First-principles data

Within DFT-HSE06, a randomly substituted solid solution of InAlO$_3$ (#167) is found to have a calculated electronic band gap of 4.12 eV.

A randomly substituted solid solution of Ca$_x$Y$_{1-x}$VO$_3$ (x = 0.375) (#62) was studied in DFT-HSE06, where its calculated electronic band gap equals 1.36 eV.

Within r²SCAN+rVV10, ordered RuTe$_{1.5}$Se$_{0.5}$ (#6) is found to have a calculated electronic band gap of 0.00 eV.

A randomly substituted solid solution of Ni$_x$Mn$_{1-x}$WO$_4$ (x = 0.25) (#13) was studied in DFT-HSE06, where its calculated electronic band gap equals 3.20 eV.